Simulation summary

## K4H3F [I4/mmm, #139]
rMS-RPBEl results
remark: doubtful: it includes the strain energy of another functional's geometry
formation energy per atom: -0.8 eV per atom

## TiVSnS6 [R3, #146]
PET-OMat-S (machine-learned potential) results
remark: doubtful: it includes the strain energy of another functional's geometry
formation energy per atom: -0.7 eV per atom

## Mn2Fe3Pt2Ni3 [P4mm]
r²SCAN results
remark: not the ground state
formation energy per atom: -0.2 eV per atom

## Ti2Te3Se3 [Pm, #6]
SCAN+rVV10 results
remark: doubtful: it includes the strain energy of another functional's geometry
formation energy per atom: -0.7 eV per atom